Computed values

1. GaAlSb2 (No. 115), ruthenium interstitial, ordered alloy: r2SCAN+rVV10 nearest-neighbor Ru-Ga distance (charge state 0) 2.62 angstrom